Simulation summary

Q: What does r2SCAN meta-GGA give for BaCrPdAs2 (I-4m2)?
A: The distance between the nearest chromium and arsenic atoms is 2.51 angstrom, the distance between the nearest palladium and arsenic atoms is 2.51 angstrom and the distance between the nearest barium and arsenic atoms is 3.47 angstrom.

Q: What does r2SCAN meta-GGA give for Na4Pa3O10 (I4/mmm)?
A: The distance between the nearest protactinium and oxygen atoms is 2.00 angstrom and the distance between the nearest sodium and oxygen atoms is 2.22 angstrom.